| crystal | space group | theory | density of states N(E) averaged over approximately E<sub>F</sub> ± 0.2 eV [states/eV per atom] |
|---|---|---|---|
| tetragonal Ag<sub>8</sub>Sc | I4/mmm, No. 139 | r2SCAN-L | 0.466 |